r2SCAN+rVV10 run on ML GeS (structure type: SnS), at +2% strain along the armchair axis with the other axis held, uniform polarization reversal at fixed lattice, s is the path length over all atoms (remark: not checked against measurements) finished: energy change from the start of the path to s = 0.24 Å = 127.7 meV per 4-atom cell, energy change from the start of the path to s = 0.43 Å = 394.4 meV per 4-atom cell, energy change from the start of the path to s = 0.74 Å = 669.8 meV per 4-atom cell, energy change from the start of the path to s = 1.26 Å = 283.6 meV per 4-atom cell, energy change from the start of the path to s = 1.58 Å = 255.3 meV per 4-atom cell